DFT results

With r²SCAN+rVV10 on r²SCAN geometries, we obtain for an additional lithium atom in the amorphous Si$_4$O$_5$N$_2$ matrix (mean over the most stable site of each cell) (remark: not checked against measurements; a learned potential made the glass; charge or spin leaves the guest in some cells) a (+/0) thermodynamic transition level above the valence band edge of 2.63 eV. With r²SCAN+rVV10, we obtain for PH3 adsorbed on a-HfO$_2$ with a surface OH coverage of 6.7 per nm² (1.19 nm² of surface per supercell) (remark: one patch of a glass that a learned potential made) a dipole moment change per cell upon adsorption (positive end outward = positive) of 0.13 e Å, a ZPE correction to the adsorption energy of 0.06 eV and an adsorption entropy ΔS$_{ads}$ at 250 °C and 1 bar, harmonic approximation of -125 J/(mol K). With r²SCAN+rVV10//rev-vdW-DF2, we obtain for Ru(PF$_3$)$_3$* → Ru(PF$_3$)$_2$* + PF$_3$* on Ru(0001) (remark: the same calculation in rev-vdW-DF2 missed its lab check; an earlier saddle may be higher) a reaction barrier measured from the adsorbed reactant of 0.38 eV. Calculations on a wurtzite Al$_{0.67}$Sc$_{0.33}$N(0001) thin-film capacitor with its top and bottom Pt(111) electrodes shorted together (8 cation planes thick, ordered alloy with zigzag chains of the rarer cation, fcc Pt strained to fit the film, abrupt single-domain model, with 1/3 N removed for each outermost cation at its top interface, polarized away from the top interface) with LDA on r²SCAN+rVV10 geometries (remark: not checked against measurements) yield a top-interface n-type SBH change from its stoichiometric value of -0.21 eV. Calculations on the etch step (*O)SiF3 + H2S(g) → *OH + SiF3(SH)(g) (H2S breaking the last Si-O back bond; once the site has reacted with 2 HF) on hydroxylated α-cristobalite SiO$_2$(101) (4.9 OH/nm², single silanols) (simulation box with 1.63 nm² in-plane area) with r²SCAN+rVV10 yield a Si-S distance at the transition state (a bond that the reaction forms) of 2.33 Å, a O-H distance at the transition state (a bond that the reaction forms) of 1.18 Å, a scissile S–H bond length in the transition structure of 1.70 Å, a scissile Si–O bond length in the transition structure of 1.80 Å and a ν$_{imag}$(TS) (lower bound) of 867 1/cm. With transition-state theory on ωB97M-V//r²SCAN+rVV10, we obtain for H2 adsorbed on a full inhibitor layer of trimethoxy(propyl)silane (bound by Si(nPr)(OMe)3 + H* → SiC5H13O2* + CH4O; 2.0 per nm²) on a-TiO$_2$ with a surface OH coverage of 4.1 per nm² (in-plane cell area 1.46 nm², pressure of the gas 10 Pa) (remark: r2SCAN+rVV10 missed its lab check on layers' densities and losses; one patch of a glass that a learned potential made) a log10 of the equilibrium site occupancy (fraction of sites) by the intact molecule at 250 °C, neglecting reactions of -8.6. With RPBE on r²SCAN geometries, we obtain for vacancy-assisted Ni migration in TiSi$_2$ (Fddd, no. 70) (Si-site substitutional–vacancy pair, vacancy also on the Si site, a shortest and c longest axis) (remark: not checked against measurements; activation energies built on it missed their lab check) a migration energy along [1-10] of 0.80 eV, an upper bound on the migration barrier for three-dimensional diffusion of 0.85 eV and a peak energy of the highest impurity–vacancy exchange step, measured from the most strongly bound impurity–vacancy pair of 0.64 eV. With ωB97M-V without VV10//ωB97X-D3(BJ), we obtain for gaseous PtI3 (name: platinum triiodide) a dipole moment of 0.63 D. Calculations on the reaction Zn-O + H2O → Zn-OH + H-O of one molecule with one Zn-O bond in InGaZnO$_4$ (amorphous) (average of 3 typical bonds) with r²SCAN+rVV10 (remark: this method missed its lab check on reaction energies; a learned potential made the glass; the search is unsure in glasses with a metal; many such bonds gave no path; at some sites the attacked bond doesn't fully break; at some sites it includes a lasting rearrangement of the glass) yield a reaction energy relative to the gas-phase molecule and the pristine glass (negative = exothermic) of 0.52 eV. With r²SCAN+rVV10, we obtain for PCl3 adsorbed on β-Si3N4(0001) with 6.0 NH2 and 6.0 NH per nm² (coverage 0.67 per nm², intact) (remark: not checked against measurements) an energy of adsorption, negative when adsorption is favorable of -0.80 eV. Calculations on an In atom (bonded to 6 O; to 5 O without the defect; 3.20 Å from the defect) at interstitial H (charge +1; as a hydroxyl; nearest metals Zn at 2.5 Å, In at 2.6 Å, In at 2.7 Å, In at 2.9 Å and In at 3.2 Å) in amorphous In-Ga-Zn-O (In:Ga:Zn = 2:1:1) with LAK on r²SCAN geometries (remark: such values missed their lab check, which had only other elements; a learned potential made the glass) yield a QCC C_Q for In-115 of -304 MHz. With r²SCAN+rVV10, we obtain for the reaction Ca-O + H2O → Ca-OH + H-O of one molecule with one Ca-O bond in CaMgSi$_2$O$_6$ (amorphous) (at one 2.36 Å bond picked as typical, with the attacked Ca bonded to 6 O, and the leaving O to 1 Si, 1 Mg and 1 Ca at angles of 104° and 129° to the bond) (remark: barely checked against measurements; a learned potential made the glass; other bonds change too; probably about 0.2 eV too low, to judge by coupled cluster on molecules; the search is unsure in glasses with a metal; the attacked bond doesn't fully break) a TS energy (relative to the isolated molecule and bare glass) of 0.91 eV and an activation energy relative to the molecule's lowest-energy state next to the bond of 1.98 eV. Calculations on the gas-phase dissociative ionization e⁻ + SiMe3(NCO) → SiMe2(NCO) + CH3⁺ + 2 e⁻ with CCSD(T)//ωB97X-D3(BJ) (remark: not checked against measurements) yield a minimum energy thermochemically required for the reaction at 0 K of 13.79 eV. With r²SCAN+rVV10 with HSE06 band edges, we obtain for La on Cd's site in wurtzite CdSe (P63mc) (in the growth that favours it most, with chemical potentials relative to the elements of -3.69 eV for La and 0 eV for Cd) (remark: not checked against measurements) an E$_{form}$ at the VBM (q = +1) of -0.16 eV and a formation energy with the Fermi level at midgap of 0.63 eV. With r²SCAN+rVV10, we obtain for a surface Co atom (bonded to H and 9 Co; level with the adsorbate-free surface's top heavy atom; one of 3 alike) beside the adsorbed product of the step aniline → NHPh* + H* (aniline dissociates at a bond to H) on uncovered (0001) face of cobalt (adsorbed at an areal density of 1.19/nm²) (remark: the product may have lower forms) a r(Co-H) of 1.74 Å, a smallest bonded Co–Co distance of 2.39 Å and a maximum bond distance r$_{max}$(Co–Co) of 2.50 Å. With HISS, we obtain for the point defect $\mathrm{S_{O}}$ in alpha-Al$_2$O$_3$ (R-3c, no. 167) (M$_{tot}$ = 1 μ_B at q = +1, M$_{tot}$ = 0 μ_B at q = 0) (remark: one charge is never the lowest (negative U); such values missed their lab check) an E$_{rel}$ (q = +1, from the q = 0 geometry) of 1.25 eV, a mean number of phonons emitted (Huang–Rhys factor) on relaxing in charge state +1 from the charge 0 geometry of 18, an effective vibrational energy ħΩ of the charge +1 state along the +1/0 configuration coordinate of 62 meV, an E$_{rel}$ (q = 0, from the q = +1 geometry) of 1.35 eV, a mean number of phonons emitted (Huang–Rhys factor) on relaxing in charge state 0 from the charge +1 geometry of 18 and an effective vibrational energy ħΩ of the charge 0 state along the +1/0 configuration coordinate of 67 meV. Calculations on As on N's site in Si2ON2 (Cmc21) (with the pure elements as reservoirs) with r²SCAN with HSE06 band edges (remark: not converged with the cell's size; not checked against measurements) yield a formation energy with the Fermi level at midgap of 5.11 eV and a stable charge state q at midgap E$_F$ of 0.00 e. With binary-encounter-Bethe (BEB) theory on Hartree-Fock orbitals with an ωB97M-V threshold, we obtain for gaseous SbO2Br (name: bromodioxoantimony) (remark: not checked against measurements) an electron-impact TICS at 100 eV of 9.37 Å², an electron-impact TICS at 200 eV of 7.57 Å², an electron-impact TICS at 500 eV of 4.50 Å² and an electron-impact TICS at 1000 eV of 2.74 Å². Calculations on the reaction CH2CHCHC* → CHCHCHC* + H* on Ir(211) with harmonic transition-state theory on RPBE//rev-vdW-DF2 yield a lg(k$_{fwd}$/s⁻¹) at 200 °C of 8.4, a lg(k$_{fwd}$/s⁻¹) at 300 °C of 9.2, a lg(k$_{fwd}$/s⁻¹) at 400 °C of 9.7 and a log10 of the reverse rate constant in s⁻¹ at 300 °C, per site at unit coverages of 6.1. Calculations on the etch step *CuCl + *Cl → CuCl2(g) (the Cu is an adatom, and takes Cl from the terrace) on Cu(111) with 1.1 Cl/nm² on the terrace (periodic surface cell, 0.88 nm² in area) with RPBE//r²SCAN+rVV10 (remark: not checked against measurements; a higher saddle may lie on the way; the open-shell product is less sure; the saddle may be that of another motion) yield a largest cumulative energy rise from any state to a later one on the reaction and desorption pathway of 1.85 eV. Calculations on a surface Si atom (bonded to 3 Si, and to Si of the adsorbate; 0.3 Å below the adsorbate-free surface's top heavy atom) beside reacted trisilylamine (split into H8NSi3 (on Si) and H (on Si)) on bare (100)-oriented silicon surface with asymmetric dimers in a primitive (2×2) pattern (adsorbed at an areal density of 0.85/nm²) with PBEsol ΔSCF on r²SCAN+rVV10 geometries (remark: its lab check passed, but had no case like this; other products may be lower) yield a Si 2p3/2 core ionization energy (relative to the vacuum level of the surface with no adsorbate, calibrated using one experimental peak) of 104.50 eV and a Si 2p3/2 relative binding energy (substrate line set to zero) of 0.16 eV. Calculations on the gas-phase reaction SeH(hmds) → Se + SiMe3(NHSiMe3) (hmds: bis(trimethylsilyl)amido) with PBE0-D3(BJ) (remark: not checked against measurements; the products need a change of spin) yield a Δ‡H at 298 K (one step) of 135.7 kJ mol⁻¹ and an entropy of activation at 298 K and 1 bar (one step) of -4 J/(mol K). With r²SCAN+rVV10 on rescaled rev-vdW-DF2 geometries, we obtain for titanium incorporated at one Si lattice site 0.5 Å beneath the Si-terminated (112) surface of WSi$_2$ (tetragonal) (structural relaxation displaces titanium from the site) (remark: the same calculation in rev-vdW-DF2 missed its lab check on pure metals) a Ti-for-Si substitution energy vs. solid titanium and silicon of -0.03 eV and a segregation energy E$_{seg}$ with respect to the same type of site at a depth of 4.4 Å (negative if this site is favoured) of -0.61 eV. With rev-vdW-DF2//r²SCAN+rVV10, we obtain for the reaction PH3(g) → PH2* + H* (dissociative adsorption) at the two atoms of one dimer (bare Ge and bare Ge) on bare Si$_{0.75}$Ge$_{0.25}$(001)-2×1 surface, epitaxially strained to silicon (−1.0%) (slab model with a 2.36 nm² lateral cell) (remark: not checked against measurements; one random arrangement of the alloy) an energy change on going from the separated reactants to the product of -1.28 eV. With B3LYP-D4/C-PCM, we obtain for the first transition state in the aqueous cleavage of the B-O bond of B(OH)F-OSi(OH)3 (a cluster model of borosilicate glass) by OH⁻ (3 further explicit waters, etchant at 1 mol/L, associative path; at this point: B-O forms and H transfer) a B–O_LG distance (LG: leaving group) of 1.385 Å, an imag. freq. (abs. value) of 235 1/cm, a length of the partially formed B-O bond of 2.037 Å and a forming bond–leaving group bond angle of 98 degrees. Calculations on a-In-Ga-Zn-O (In:Ga:Zn = 1:1:2) containing an O_i defect (at a site where it rests at charge 0 as a peroxide ion, with O bonded to Zn at 1.98 Å, In at 2.30 Å, In at 2.33 Å, and O bonded to Zn at 2.05 Å, Zn at 2.30 Å) with r²SCAN (remark: a learned potential made the glass; not checked against measurements, and a related check on crystals missed; a single hole may be bound too weakly; one site in one model; the holes would rather be in the valence band) yield a (0/-) thermodynamic transition level below the conduction band edge of 1.43 eV and a (0/-) thermodynamic transition level above the valence band edge of -0.11 eV. Calculations on an O vacancy holding one H in amorphous In-Zn oxide (In:Zn = 1:3) (charge -1, with H bonded to Zn at 1.62 Å, Zn at 1.75 Å, and 2.51 Å from the nearest O) with r²SCAN (remark: a learned potential made the glass; this method's wavenumbers just missed their lab check) yield a frequency of the highest harmonic H mode of 1624 1/cm and a H Bader charge of -0.45 e. With rev-vdW-DF2, we obtain for the reaction CH$_3$C(CH$_3$)N* + O* → CH$_3$C(CH$_2$)N* + OH* on the W(110) surface a TS C···H distance (bond cleavage) of 1.50 Å, a transition-state H–O distance for the bond being formed of 1.17 Å, an imaginary frequency of the transition state (magnitude, rigid slab) of 1046 1/cm, a net charge on the adsorbate at the saddle point (Bader partitioning) of -2.06 e and a ZPE correction to E$_a$,fwd of -0.12 eV. With binary-encounter-Bethe (BEB) theory on Hartree-Fock orbitals with an ωB97M-V threshold, we obtain for gaseous AsCl2(SH) (name: dichloro(sulfanyl)arsine) (remark: not checked against measurements) a Maxwellian-averaged ionization rate coefficient at an electron temperature of 2 eV of 3.1e-16 m³/s, a Maxwellian-averaged ionization rate coefficient at an electron temperature of 3 eV of 2.8e-15 m³/s, a Maxwellian-averaged ionization rate coefficient at an electron temperature of 5 eV of 1.9e-14 m³/s and a Maxwellian-averaged ionization rate coefficient at an electron temperature of 10 eV of 9.7e-14 m³/s. With r²SCAN+rVV10//rev-vdW-DF2, we obtain for the F-transfer step from adsorbed POF$_3$ to the Rh(111) surface, POF$_3$* → PF$_2$O* + F* (remark: the same calculation in rev-vdW-DF2 missed its lab check; no saddle, as the path falls straight to the products; the slab's lower magnetic state isn't used; the top lies below the separated reactants or products) a barrier along the proposed path, relative to the adsorbed reactant of -0.06 eV and a barrier along the proposed path, relative to the gas-phase reactant of -0.75 eV. With scalar-relativistic LDA, we obtain for an isolated pair of neutral Ni and Br atoms (lowest electronic state found, head-on collision, by centre-of-mass energy) (remark: not checked against measurements) a distance of closest approach r$_0$ at E = 1 eV of 1.581 Å, a distance of closest approach r$_0$ at E = 3 eV of 1.527 Å, a distance of closest approach r$_0$ at E = 10 eV of 1.401 Å, a distance of closest approach r$_0$ at E = 30 eV of 1.224 Å, a distance of closest approach r$_0$ at E = 100 eV of 0.993 Å and a distance of closest approach r$_0$ at E = 300 eV of 0.792 Å. With r²SCAN + spin-orbit coupling, we obtain for CrB-type HfAl (r²SCAN meta-GGA geometry, axes labelled b, c, a from longest to shortest) an areal ballistic conductance for transport normal to the (001) plane of 0.421 ×10¹⁵ S/m², an areal ballistic conductance for transport normal to the (100) plane of 0.829 ×10¹⁵ S/m², an areal ballistic conductance for transport normal to the (010) plane of 0.404 ×10¹⁵ S/m², an areal ballistic conductance for transport normal to the (110) plane of 0.811 ×10¹⁵ S/m², an areal ballistic conductance for transport normal to the (101) plane of 0.739 ×10¹⁵ S/m² and an areal ballistic conductance for transport normal to the (011) plane of 0.417 ×10¹⁵ S/m².